{"formula": "cubic Ru1 S1 Se1", "sg": "P2₁3, No. 198", "xc": "r2SCAN", "volume per atom [Å³ per atom]": 16.3}
{"formula": "tetragonal Cu1 Li1 O4 P1", "sg": "I4̄, No. 82", "xc": "vdW-DF3-opt2", "formation energy from the elements [eV per atom]": -1.90}